Relaxed structures from a DFT study of these cases:
- an O vacancy with added N near the interface of orthorhombic Hf0.5Zr0.5O2(100) on amorphous SiO2
- an O vacancy near the interface of orthorhombic Hf0.5Zr0.5O2(100) on amorphous SiO2

They can include metastable forms and reference structures, such as a clean host or a free molecule. Learned potentials proposed many of the starting structures, and made any amorphous part.

A periodic cell (Hf25NO173Si37Zr25, charge +5), relaxed in r2SCAN:
261
Lattice="11.3069 0 0 0.0483 11.343 0 0 0 25.8547" pbc="T T T"
O 11.16 10.294 0.017
O 6.719 1.056 0.128
O 2.823 6.013 0.139
O 4.92 7.662 0.17
O 7.238 8.83 0.228
O 9.288 1.859 0.275
O 0.287 6.747 0.287
O 2.428 10.917 0.35
O 4.845 4.079 0.409
Hf 1.056 4.932 0.832
Zr 2.445 1.833 0.882
Zr 9.099 4.09 0.878
Hf 3.526 9.263 0.939
Zr 11.271 8.594 1.108
Zr 4.626 5.847 1.192
Zr 6.819 10.684 1.213
Hf 5.927 2.751 1.32
Hf 8.217 7.382 1.337
Hf 10.465 0.598 1.398
O 8.789 10.717 1.736
O 4.263 1.568 1.77
O 10.904 3.675 1.804
O 6.571 6.174 1.826
O 1.833 8.451 1.858
O 7.7 3.31 2.411
O 2.04 3.413 2.412
O 5.335 10.111 2.401
O 0.932 1.082 2.46
O 9.906 7.911 2.506
O 8.891 5.593 2.551
O 4.162 7.939 2.592
O 6.526 1.015 2.732
O 3.285 5.595 2.659
O 11.035 10.214 2.671
O 0.72 6.108 2.931
O 5.31 3.942 3.039
O 7.483 8.648 2.953
O 9.795 1.599 3.126
O 3.016 10.727 3.071
Zr 0.273 2.841 3.547
Zr 2.417 7.326 3.52
Zr 4.609 0.516 3.566
Zr 7.046 5.096 3.574
Zr 9.248 9.678 3.64
Hf 10.302 6.288 3.933
Hf 5.629 8.6 3.886
Hf 1.256 10.869 3.933
Hf 7.965 1.802 3.98
Hf 3.43 4.06 3.951
O 5.82 6.534 4.447
O 3.465 1.963 4.476
O 10.324 4.216 4.51
O 1.245 8.77 4.495
O 8.133 11.1 4.565
O 9.584 8.073 5.014
O 5.062 10.341 5.031
O 0.499 1.268 5.052
O 7.327 3.538 5.061
O 2.752 5.813 5.106
O 1.655 3.559 5.209
O 8.449 5.823 5.176
O 3.934 8.091 5.214
O 6.173 1.288 5.314
O 10.706 10.351 5.277
O 4.682 4.252 5.706
O 0.145 6.489 5.732
O 6.969 8.826 5.656
O 2.41 11.064 5.763
O 9.182 1.993 5.874
Zr 2.282 1.798 6.222
Zr 9.127 4.089 6.214
Zr 4.591 6.35 6.18
Zr 0.097 8.584 6.21
Zr 6.861 10.878 6.231
Hf 10.396 0.547 6.538
Hf 8.132 7.419 6.487
Hf 3.648 9.668 6.534
Hf 5.877 2.893 6.569
Hf 1.404 5.145 6.585
O 6.43 6.241 7.088
O 1.935 8.503 7.115
O 4.129 1.747 7.162
O 10.947 3.973 7.211
O 8.671 10.885 7.27
O 9.873 7.976 7.625
O 0.731 1.19 7.708
O 7.649 3.449 7.728
O 3.182 5.665 7.69
O 5.385 10.244 7.662
O 8.802 5.691 7.807
O 4.295 7.991 7.83
O 2.061 3.409 7.873
O 11.05 10.222 7.896
O 6.504 1.167 7.954
O 7.506 8.54 8.296
O 5.309 3.927 8.419
O 0.774 6.243 8.38
O 3.025 10.814 8.373
Zr 4.67 0.662 8.838
Zr 2.535 7.452 8.814
Zr 9.2 9.665 8.838
Zr 0.271 2.999 8.886
Zr 6.958 5.295 8.854
O 9.732 1.772 8.962
Hf 10.201 6.386 9.117
Hf 3.505 4.093 9.246
Hf 5.684 8.7 9.217
Hf 1.231 10.87 9.201
Hf 7.684 2.095 9.309
O 5.669 6.627 9.692
O 1.272 8.83 9.667
O 3.504 1.979 9.937
O 10.339 4.353 9.9
O 8.229 0.007 10.167
O 2.76 5.85 10.235
O 9.654 8.121 10.189
O 0.606 1.333 10.327
O 5.125 10.485 10.269
O 7.249 3.825 10.415
O 8.414 6.026 10.401
O 1.681 3.576 10.509
O 10.744 10.401 10.518
O 6.077 1.511 10.56
O 3.905 8.215 10.571
Hf 9.962 0.922 10.828
O 7.104 9.073 10.819
O 4.636 4.311 11.085
O 11.315 6.542 11.074
O 2.373 10.96 11.162
Zr 0.158 8.587 11.363
O 8.762 2.304 11.518
Zr 4.474 6.415 11.47
Zr 6.574 11.001 11.508
Zr 2.368 1.643 11.551
Zr 9.031 4.393 11.576
Hf 1.312 5.197 11.616
Hf 8.236 7.671 11.776
Hf 6.011 3.114 12.139
O 6.418 6.534 12.149
O 1.782 8.362 12.347
Hf 3.392 9.512 12.333
O 10.968 3.946 12.439
O 9.791 8.803 12.724
O 2.76 5.97 12.82
N 10.913 0.584 12.892
O 3.71 1.214 12.94
O 8.885 6.027 13.03
O 6.307 1.252 13.088
O 5.188 10.467 13.059
O 7.488 4.057 13.232
O 4.586 7.779 13.218
O 0.741 0.49 13.253
O 1.989 3.369 13.284
O 7.256 8.534 13.392
O 10.01 11.22 13.478
O 4.713 3.552 13.606
Si 6.134 7.418 13.564
Si 4.964 0.592 13.807
Si 0.438 3.807 13.855
Si 10.079 9.572 14.128
O 0.716 5.398 14.163
Si 7.886 5.361 14.2
O 2.799 9.913 14.198
Si 3.338 3.564 14.407
Si 2.225 6.099 14.396
O 0.262 9.217 14.494
O 6.599 6.282 14.642
O 11.149 2.675 14.746
O 2.147 7.497 15.111
Si 1.783 9.087 15.126
O 3.092 4.986 15.154
O 8.975 9.576 15.248
O 4.904 0.765 15.405
O 2.978 2.397 15.451
O 8.763 5.079 15.504
O 0.301 0.337 15.96
Si 11.074 1.842 16.162
Si 4.195 1.885 16.414
O 9.505 1.744 16.475
O 9.6 7.393 16.483
O 5.102 3.229 16.58
O 1.644 9.578 16.654
Si 9.446 5.813 16.817
Si 9.136 8.927 16.763
O 10.834 5.027 17.072
O 0.608 2.696 17.226
Si 0.464 10.57 17.174
O 7.534 3.143 17.365
O 10.371 9.762 17.389
O 7.723 9.053 17.527
Si 8.733 2.196 17.833
Si 6.077 3.627 17.833
O 3.722 1.397 17.873
Si 11.141 3.808 18.132
O 6.128 5.193 18.249
O 8.653 5.639 18.179
O 0.72 0.072 18.502
O 8.19 0.879 18.567
O 9.805 3.067 18.692
Si 7.03 8.891 19.021
O 5.607 2.714 19.072
Si 7.369 5.827 19.13
O 5.413 9.001 19.205
O 0.758 4.282 19.323
Si 4.284 1.833 19.37
O 7.344 7.386 19.489
O 1.248 6.875 19.648
O 7.712 10.02 19.946
Si 8.432 0.093 19.964
O 0.534 9.363 19.957
Si 0.278 10.941 19.986
O 4.715 0.507 20.151
O 10.036 11.206 20.189
O 3.311 2.67 20.372
Si 1.189 5.42 20.358
O 3.025 8.717 20.403
O 7.538 5.003 20.5
Si 1.493 8.221 20.523
Si 4.621 8.75 20.62
O 2.659 5.127 20.927
O 1.022 0.401 21.113
O 7.939 1.048 21.142
O 5.111 4.369 21.18
O 5.118 7.385 21.34
Si 3.597 3.923 21.4
O 0.175 5.482 21.624
Si 4.694 0.117 21.73
Si 6.592 4.598 21.749
O 5.014 9.882 21.714
O 0.988 7.94 22.046
O 3.279 0.426 22.393
Si 7.229 1.65 22.423
O 7.159 3.25 22.403
Si 1.704 0.635 22.535
O 5.778 0.964 22.575
Si 0.399 6.606 22.768
O 6.482 5.765 22.87
Si 5.435 6.997 22.874
O 3.404 3.672 23.002
O 1.401 2.114 23.13
O 10.346 6.743 23.629
O 4.065 6.662 23.664
O 6.151 8.218 23.699
O 1.219 10.91 23.651
O 8.123 1.331 23.754
O 1.553 6.204 23.828
Si 2.528 2.84 24.067
Si 2.772 6.925 24.61
O 3.33 1.738 24.942
O 2.595 8.457 25.133
Si 7.928 1.871 25.231
Si 10.15 6.424 25.206
Si 5.872 8.681 25.189
Si 1.121 11.109 25.224
O 1.873 3.572 25.431
O 10.652 4.76 25.46
O 7.428 3.375 25.611
O 5.193 10.101 25.604
O 0.591 1.233 25.78
O 8.615 5.881 25.787
O 9.653 7.981 25.804

A periodic cell (Hf25NO173Si37Zr25, charge +4, net moment 1 μB), relaxed in r2SCAN:
261
Lattice="11.3069 0 0 0.0483 11.343 0 0 0 25.8547" pbc="T T T"
O 11.178 10.244 0.033
O 2.839 5.971 0.138
O 6.731 1 0.161
O 4.929 7.622 0.192
O 7.247 8.788 0.243
O 9.297 1.803 0.272
O 0.307 6.713 0.307
O 4.848 4.028 0.432
O 2.438 10.878 0.373
Zr 2.445 1.789 0.913
Zr 9.116 4.042 0.904
Hf 1.072 4.904 0.891
Hf 3.533 9.23 0.992
Zr 11.281 8.554 1.142
Zr 4.632 5.801 1.216
Zr 6.833 10.632 1.262
Hf 10.471 0.553 1.426
Hf 5.928 2.699 1.351
Hf 8.222 7.335 1.361
O 4.263 1.513 1.793
O 10.919 3.617 1.829
O 6.582 6.12 1.841
O 8.805 10.67 1.754
O 1.842 8.395 1.88
O 7.712 3.25 2.432
O 2.049 3.349 2.441
O 5.331 10.048 2.432
O 0.941 1.026 2.497
O 9.913 7.859 2.529
O 8.905 5.537 2.559
O 4.166 7.876 2.62
O 3.27 5.535 2.656
O 11.044 10.17 2.704
O 6.518 0.958 2.759
O 0.726 6.053 2.935
O 7.487 8.608 2.96
O 9.804 1.544 3.141
O 5.319 3.895 3.051
O 3.009 10.667 3.099
Zr 4.606 0.45 3.598
Zr 0.286 2.775 3.59
Zr 7.065 5.032 3.593
Zr 2.423 7.278 3.559
Zr 9.268 9.626 3.68
Hf 5.638 8.541 3.918
Hf 7.974 1.739 4.01
Hf 3.443 4.004 3.97
Hf 10.315 6.232 3.958
Hf 1.25 10.824 3.996
O 3.493 1.905 4.507
O 10.343 4.158 4.528
O 5.827 6.469 4.451
O 1.237 8.725 4.511
O 8.118 11.028 4.564
O 9.595 8.017 5.022
O 0.513 1.224 5.128
O 7.327 3.475 5.08
O 2.772 5.748 5.101
O 5.071 10.284 5.069
O 1.681 3.495 5.214
O 8.467 5.75 5.17
O 3.941 8.036 5.238
O 6.198 1.22 5.35
O 10.704 10.319 5.345
O 4.689 4.163 5.729
O 0.169 6.442 5.731
O 6.974 8.755 5.657
O 9.176 1.91 5.848
O 2.442 11.008 5.795
Zr 9.131 4.004 6.234
Zr 4.607 6.279 6.189
Zr 6.879 10.811 6.249
Zr 2.331 1.741 6.269
Zr 0.087 8.557 6.254
Hf 8.149 7.347 6.488
Hf 5.889 2.803 6.624
Hf 1.403 5.073 6.584
Hf 3.667 9.622 6.583
Hf 10.389 0.529 6.68
O 6.447 6.143 7.079
O 1.949 8.473 7.119
O 4.183 1.622 7.22
O 10.966 3.909 7.207
O 8.664 10.754 7.285
O 9.88 7.906 7.61
O 3.185 5.602 7.665
O 5.442 10.155 7.724
O 0.852 1.07 7.778
O 7.663 3.365 7.76
O 8.823 5.606 7.779
O 4.327 7.916 7.831
O 2.043 3.335 7.867
O 6.563 1.082 8.038
O 11.034 10.167 7.98
O 7.511 8.384 8.262
O 5.315 3.897 8.406
O 0.807 6.209 8.354
O 3.085 10.69 8.457
O 9.785 1.683 8.622
Zr 6.975 5.188 8.835
Zr 2.544 7.419 8.809
Zr 0.193 2.852 8.901
Zr 9.118 9.604 8.922
Zr 4.774 0.528 8.95
Hf 10.244 6.314 9.062
Hf 3.501 4.051 9.173
Hf 5.716 8.602 9.221
Hf 1.231 10.821 9.25
Hf 7.861 1.969 9.377
O 5.678 6.53 9.69
O 1.325 8.772 9.696
O 3.596 1.961 9.854
O 10.363 4.311 9.868
O 9.738 8.021 10.137
O 8.412 0.017 10.212
O 2.776 5.791 10.196
O 8.424 5.948 10.341
O 5.251 10.312 10.431
O 0.543 1.262 10.495
O 1.711 3.484 10.465
O 7.233 3.718 10.465
O 3.928 8.134 10.546
O 7.419 9.122 10.597
O 10.845 10.284 10.59
O 6.191 1.339 10.669
O 0.053 6.471 11.049
O 4.575 4.25 11.075
O 2.539 11.05 11.149
O 9.03 2.294 11.3
Hf 10.026 0.609 11.392
Zr 0.194 8.497 11.417
Zr 2.478 1.712 11.455
Zr 9.035 4.34 11.534
Zr 4.464 6.347 11.468
Hf 1.339 5.117 11.55
Hf 8.293 7.594 11.641
Zr 6.789 10.861 11.684
O 6.426 6.622 12.088
Hf 5.917 3.065 12.172
Hf 3.503 9.549 12.23
O 1.867 8.45 12.308
O 10.979 3.96 12.426
O 9.796 8.469 12.735
O 4.037 1.613 12.778
O 2.676 6.065 12.764
O 9.188 10.95 12.909
O 8.894 5.983 12.954
O 7.154 8.783 13.098
O 5.147 10.621 13.097
O 6.49 1.307 13.228
O 7.447 4.071 13.211
O 4.587 7.841 13.195
N 0.257 0.708 13.335
O 1.993 3.559 13.287
O 1.383 0.889 13.49
Si 6.161 7.566 13.454
O 4.751 3.914 13.657
Si 5.051 0.758 13.797
Si 9.762 9.703 13.822
Si 0.418 3.931 13.857
O 2.711 10.118 14.039
Si 7.885 5.398 14.136
O 0.096 9.754 14.071
O 0.609 5.514 14.179
Si 2.082 6.28 14.314
Si 3.35 3.847 14.408
O 6.726 6.502 14.556
O 11.119 2.821 14.769
Si 1.553 9.336 14.833
O 1.827 7.727 14.87
O 3.011 5.264 15.146
O 8.898 9.552 15.145
O 4.822 0.937 15.381
O 2.963 2.647 15.415
O 8.732 5.131 15.472
O 0.168 0.493 15.963
Si 10.983 1.997 16.175
Si 4.136 2.064 16.388
O 1.407 9.678 16.402
O 9.414 1.952 16.481
O 9.593 7.453 16.455
O 5.06 3.39 16.596
Si 9.063 8.974 16.669
Si 9.397 5.882 16.786
O 10.782 5.107 17.098
Si 0.328 10.662 17.098
O 0.55 2.78 17.265
O 10.224 9.886 17.335
O 7.473 3.3 17.431
O 7.646 9.06 17.451
O 3.644 1.549 17.835
Si 8.673 2.349 17.87
Si 6.005 3.76 17.871
O 8.568 5.735 18.131
Si 11.102 3.906 18.166
O 6.039 5.322 18.302
O 0.713 0.043 18.464
O 8.141 1.012 18.571
O 9.761 3.187 18.746
Si 6.991 8.947 18.965
O 5.533 2.808 19.079
Si 7.329 5.923 19.135
O 5.373 9.021 19.175
Si 4.214 1.913 19.348
O 0.765 4.356 19.33
O 7.347 7.477 19.515
O 1.289 6.924 19.68
O 7.663 10.11 19.85
Si 8.406 0.164 19.924
O 0.492 9.376 19.983
Si 0.254 10.956 19.958
O 4.642 0.557 20.083
O 10.01 11.25 20.107
O 3.265 2.716 20.399
Si 1.207 5.47 20.384
O 7.511 5.065 20.482
O 3.008 8.805 20.454
Si 1.485 8.271 20.563
Si 4.615 8.803 20.616
O 2.665 5.165 20.974
O 0.972 0.409 21.114
O 7.947 1.062 21.157
O 5.105 4.366 21.239
O 5.097 7.438 21.347
Si 3.583 3.943 21.449
O 0.171 5.522 21.63
Si 4.67 0.179 21.67
O 5.068 9.957 21.663
Si 6.6 4.638 21.752
O 0.971 7.974 22.08
O 3.251 0.417 22.352
Si 7.217 1.698 22.413
O 7.22 3.303 22.388
Si 1.678 0.628 22.535
O 5.726 1.087 22.489
Si 0.399 6.625 22.795
O 6.494 5.817 22.857
Si 5.425 7.031 22.876
O 3.375 3.669 23.042
O 1.385 2.102 23.146
O 4.068 6.655 23.663
O 10.35 6.72 23.662
O 6.123 8.253 23.709
O 1.225 10.896 23.662
O 8.063 1.325 23.757
O 1.564 6.209 23.829
Si 2.51 2.814 24.102
Si 2.784 6.907 24.632
O 3.315 1.696 24.951
Si 10.165 6.385 25.24
O 2.612 8.435 25.162
Si 5.87 8.659 25.223
Si 1.134 11.068 25.243
Si 7.921 1.828 25.255
O 1.871 3.535 25.472
O 10.672 4.726 25.497
O 7.429 3.331 25.644
O 5.196 10.074 25.655
O 0.598 1.189 25.806
O 8.627 5.834 25.804
O 9.663 7.938 25.836

A periodic cell (Hf25NO173Si37Zr25, charge +5), relaxed in r2SCAN:
261
Lattice="11.3069 0 0 0.0483 11.343 0 0 0 25.8547" pbc="T T T"
O 11.164 10.275 0.018
O 6.718 1.038 0.138
O 2.827 6.002 0.108
O 4.922 7.654 0.171
O 7.239 8.819 0.233
O 9.286 1.839 0.266
O 0.3 6.74 0.279
O 4.836 4.059 0.416
O 2.428 10.908 0.357
Zr 2.441 1.818 0.89
Zr 9.102 4.076 0.886
Hf 1.064 4.931 0.856
Hf 3.528 9.259 0.961
Zr 11.273 8.579 1.118
Zr 4.62 5.835 1.186
Zr 6.821 10.669 1.232
Hf 5.92 2.733 1.331
Hf 8.214 7.367 1.343
Hf 10.462 0.581 1.405
O 8.793 10.7 1.74
O 4.257 1.546 1.776
O 10.905 3.659 1.815
O 6.567 6.154 1.828
O 1.837 8.424 1.858
O 7.701 3.287 2.42
O 2.038 3.387 2.418
O 5.327 10.084 2.408
O 0.929 1.064 2.48
O 9.905 7.894 2.514
O 3.262 5.569 2.636
O 8.889 5.574 2.553
O 4.162 7.91 2.602
O 6.515 0.993 2.735
O 11.04 10.198 2.678
O 0.712 6.091 2.928
O 5.308 3.925 3.041
O 7.482 8.629 2.958
O 9.795 1.577 3.129
O 3.005 10.701 3.08
Zr 2.416 7.304 3.529
Zr 4.603 0.485 3.577
Zr 0.272 2.818 3.56
Zr 7.047 5.073 3.575
Zr 9.258 9.662 3.654
Hf 3.429 4.039 3.947
Hf 10.297 6.271 3.942
Hf 5.631 8.574 3.896
Hf 7.963 1.774 3.985
Hf 1.245 10.86 3.961
O 5.813 6.501 4.45
O 3.467 1.94 4.481
O 10.323 4.196 4.52
O 1.238 8.756 4.494
O 8.108 11.064 4.549
O 9.584 8.056 5.023
O 5.064 10.312 5.038
O 0.502 1.26 5.105
O 7.323 3.515 5.071
O 2.753 5.781 5.094
O 1.658 3.536 5.196
O 8.445 5.803 5.178
O 3.933 8.061 5.224
O 6.177 1.259 5.316
O 10.695 10.357 5.297
O 4.684 4.208 5.71
O 0.142 6.466 5.729
O 6.962 8.786 5.663
O 9.166 1.953 5.85
O 2.424 11.038 5.778
Zr 2.305 1.778 6.231
Zr 9.12 4.056 6.215
Zr 4.593 6.311 6.176
Zr 0.09 8.584 6.207
Zr 6.872 10.846 6.23
Hf 8.13 7.394 6.501
Hf 10.393 0.563 6.615
Hf 5.892 2.85 6.583
Hf 1.382 5.105 6.574
Hf 3.647 9.635 6.551
O 6.428 6.213 7.103
O 1.936 8.462 7.106
O 4.166 1.686 7.164
O 10.938 3.914 7.212
O 8.688 10.797 7.25
O 9.881 7.95 7.625
O 3.163 5.623 7.661
O 5.403 10.187 7.661
O 0.821 1.112 7.775
O 2.025 3.36 7.842
O 7.665 3.401 7.76
O 8.8 5.654 7.795
O 4.294 7.942 7.845
O 11.099 10.175 7.881
O 6.575 1.097 7.964
O 7.515 8.497 8.323
O 5.303 3.91 8.392
O 0.767 6.224 8.372
O 3.048 10.731 8.422
O 9.778 1.638 8.725
Zr 4.746 0.579 8.829
Zr 6.954 5.226 8.848
Zr 2.519 7.428 8.801
Zr 9.253 9.652 8.842
Zr 0.184 2.885 8.892
Hf 3.479 4.064 9.15
Hf 10.19 6.365 9.096
Hf 5.704 8.621 9.223
Hf 1.23 10.856 9.219
Hf 7.832 2.003 9.331
O 5.639 6.54 9.71
O 1.324 8.813 9.698
O 3.516 1.927 9.819
O 10.368 4.346 9.883
O 2.752 5.797 10.193
O 9.623 8.078 10.185
O 5.143 10.402 10.276
O 8.36 11.282 10.265
O 1.687 3.493 10.432
O 7.205 3.75 10.444
O 8.4 5.969 10.38
O 10.77 10.314 10.42
O 0.541 1.27 10.552
O 6.113 1.414 10.554
O 3.902 8.137 10.618
O 7.082 8.996 10.856
O 11.305 6.525 11.046
O 4.534 4.2 11.061
Hf 10 0.648 11.287
O 8.943 2.297 11.268
O 2.458 11.014 11.31
Zr 2.485 1.705 11.445
Zr 0.137 8.546 11.367
Zr 9.006 4.345 11.535
Hf 1.269 5.13 11.49
Zr 4.45 6.314 11.476
Zr 6.613 10.93 11.513
Hf 8.233 7.597 11.789
Hf 5.931 3.049 12.116
O 6.392 6.435 12.15
Hf 3.441 9.423 12.303
O 10.976 3.933 12.403
O 1.752 8.412 12.377
O 9.8 8.646 12.74
O 4.015 1.512 12.788
O 2.576 5.988 12.785
O 8.865 5.939 13.01
O 6.485 1.213 13.107
O 5.13 10.527 13.056
O 9.815 11.188 13.065
O 7.503 3.94 13.204
O 4.566 7.678 13.239
O 1.999 3.397 13.267
O 7.222 8.441 13.41
O 4.769 3.8 13.626
Si 6.118 7.306 13.572
Si 5.078 0.669 13.763
Si 0.427 3.797 13.818
Si 9.967 9.794 13.911
N 0.905 0.52 14.143
Si 7.881 5.25 14.175
O 2.864 9.785 14.238
O 1.994 0.562 14.254
O 0.6 5.329 14.299
O 0.236 9.608 14.327
Si 3.372 3.716 14.377
Si 2.056 6.116 14.37
O 6.597 6.167 14.64
O 11.126 2.619 14.666
Si 1.652 9.107 15.047
O 3.055 5.119 15.129
O 1.814 7.505 15.073
O 8.967 9.704 15.145
O 4.89 0.867 15.352
O 3.008 2.532 15.415
O 8.785 5.021 15.48
O 0.135 0.441 16.001
Si 10.939 1.984 16.162
O 9.493 7.445 16.334
Si 4.21 1.989 16.384
O 9.388 1.93 16.472
O 5.108 3.328 16.567
Si 9.034 8.982 16.619
O 1.511 9.658 16.565
Si 9.392 5.88 16.756
O 10.807 5.18 17.114
O 0.539 2.826 17.168
Si 0.331 10.581 17.176
O 7.626 9.095 17.408
O 10.251 9.779 17.355
O 7.493 3.288 17.461
O 3.695 1.487 17.826
Si 8.693 2.343 17.891
Si 6.014 3.745 17.863
Si 11.127 3.942 18.132
O 8.562 5.741 18.099
O 6.033 5.311 18.27
O 0.601 0.124 18.472
O 8.218 0.989 18.586
O 9.805 3.194 18.715
Si 6.971 8.957 18.926
O 5.539 2.799 19.07
Si 7.319 5.926 19.102
O 5.357 9.037 19.155
Si 4.23 1.896 19.35
O 0.808 4.349 19.294
O 7.33 7.484 19.455
O 1.301 6.928 19.648
O 7.644 10.102 19.83
O 0.558 9.404 19.89
Si 8.404 0.138 19.952
Si 0.235 10.967 19.985
O 4.662 0.554 20.1
O 9.99 11.174 20.216
O 3.268 2.714 20.376
Si 1.221 5.474 20.356
O 7.508 5.082 20.457
Si 1.495 8.276 20.529
O 3.021 8.796 20.465
Si 4.628 8.808 20.61
O 2.676 5.173 20.952
O 0.984 0.425 21.107
O 7.913 1.06 21.149
O 5.111 4.369 21.209
O 5.126 7.443 21.326
Si 3.59 3.948 21.424
O 0.175 5.533 21.594
Si 4.679 0.177 21.687
Si 6.601 4.648 21.73
O 5.078 9.955 21.667
O 0.919 8.005 22.027
O 3.253 0.415 22.355
Si 7.208 1.71 22.411
O 7.221 3.312 22.364
Si 1.685 0.642 22.532
O 5.722 1.092 22.515
O 6.492 5.817 22.846
Si 0.381 6.648 22.756
Si 5.435 7.041 22.861
O 3.384 3.684 23.018
O 1.391 2.12 23.13
O 4.068 6.685 23.642
O 10.336 6.733 23.632
O 8.074 1.351 23.747
O 6.14 8.259 23.696
O 1.212 10.915 23.651
O 1.558 6.256 23.787
Si 2.514 2.839 24.081
Si 2.777 6.94 24.599
O 3.316 1.725 24.938
O 2.606 8.466 25.138
Si 7.916 1.862 25.239
Si 10.154 6.411 25.213
Si 5.869 8.684 25.2
Si 1.122 11.096 25.229
O 1.866 3.564 25.446
O 10.659 4.752 25.475
O 7.421 3.365 25.627
O 5.193 10.101 25.625
O 0.589 1.218 25.79
O 8.617 5.865 25.791
O 9.655 7.964 25.815
